Within ωB97M-V//PBE0-D3(BJ), the gas-phase reaction Al(dmap)I2 → Al(CH3N(CH2)CH2CH(CH3)O)I + HI (dmap: 1-dimethylamino-2-propoxide) (remark: not checked against measurements) is found to have a reaction enthalpy at 298 K of 276.6 kJ/mol. Within rev-vdW-DF2, cyclo[C(CH(CH3)2)CH2CH2C(CH3)CHCH](ads) → cyclo[C(CH(CH3)2)CHCH2C(CH3)CHCH](ads) + H(ads) on Ru(0001) (remark: this method missed its lab check) is found to have an activation energy from the adsorbed reactant of 0.36 eV and a transition-state level on the energy profile, with the gas-phase reactant as zero of -2.12 eV. Within ωB97M(2)//PBE0-D3(BJ), the gas-phase reaction BeCl2 → BeCl + Cl (remark: not checked against measurements) is found to have a bond dissociation enthalpy, ΔH_298 of 531.3 kJ/mol. the gas-phase dissociative ionization e⁻ + CuCl(NMe3) → CuCl⁺ + NMe3 + 2 e⁻ was studied in r2SCAN-D4//ωB97X-D3(BJ) (remark: not checked against measurements), where its thermochemical threshold E_th(0 K) equals 11.92 eV. CaZrO3 perovskite (epitaxial (001) film, in-plane biaxial strain of 0%, orthorhombic Pnma, pseudocubic a ≤ b, monodomain, 0 K, strain held fixed) was studied in r2SCAN+rVV10 with PBEsol's Born charges and ε∞ (remark: not checked against measurements), where its effective out-of-plane k value over ±1 MV/cm equals 29.3, its change in out-of-plane polarization from 0 to 1 MV/cm equals 2.50 μC/cm2 and its capacitive energy density at 1 MV/cm (E ⊥ film plane) equals 1.25 J/cm³. A surface O atom (bonded to Hf, and to Si of the adsorbate; accepting an H bond from O; level with the adsorbate-free surface's top heavy atom) beside the adsorbed product of the step O-H* + SiMe3(NMe2) → O-SiMe3* + HNMe2 on amorphous HfO2 with 6.7 OH per nm² (coverage 0.84 per nm²) was studied in r2SCAN+rVV10 (remark: one small patch, and a learned potential made the glass; the product may have lower forms), where its r(O-Hf) equals 2.02 angstrom, its O–Si(ads) bond length equals 1.63 angstrom and its H···A hydrogen-bond length (accepted from O) equals 2.29 angstrom. Within LAK on r2SCAN geometries, an In atom (bonded to 6 O at 2.10 to 2.43 Å) in amorphous In-Ga-Zn oxide (In:Ga:Zn = 10:1:1) (defect-free, quenched sample 3) (remark: such values missed their lab check, which had only other elements; a learned potential made the glass) is found to have a C_Q (e²qQ/h) of ¹¹⁵In of 253 MHz. The reaction AlMe3 → AlMe2* + Me* (AlMe3 = trimethylaluminium) at a full inhibitor layer of aniline (bound by aniline → C6H6N* + ½ H2; 2.0 per nm²), less one molecule per cell, on pristine W(110) (surface cell area 1.48 nm²) was studied in optB88-vdW//r2SCAN+rVV10 (remark: not checked against measurements), where its transition-state energy relative to the separated reactants equals -1.67 eV, its activation barrier from the adsorbed state equals 0.17 eV and its reaction energy before product desorption, relative to the separated reactants equals -2.23 eV.